crystal  space group  method  result
tetragonal Ti4Mn3Al  P4/mmm  DFT-r2SCAN  ΔHf -0.22 eV per atom
PbEu2I6  R-3m  r2SCAN+rVV10  effective DOS Nv (T = 300 K) 1e+21 per cm³; energy separation to the next valence band of the same spin 0.00 eV; energy spacing ΔE between the α- and β-spin valence-band tops 2.37 eV
Ca3TiTa3N8  R-3m  DFT-r2SCAN  occupation n_3d per Ti atom 2.2; mean energy of the filled titanium 3d states measured from the Fermi level -4.25 eV; occupation n_5d per Ta atom 2.7; mean energy of the filled tantalum 5d states measured from the Fermi level -5.03 eV; occupation n_2p per N atom 4.3; mean energy of the filled nitrogen 2p states measured from the Fermi level -4.15 eV
monoclinic Fe2Co3  C2/m  DFT-r2SCAN  net spin moment 2.26 μB/atom